We ran PBEsol on a (100) slab of Al₃Ga₂Sb₅ [C2] (19.4-Å-thick slab) and found that its IP is 4.63 eV.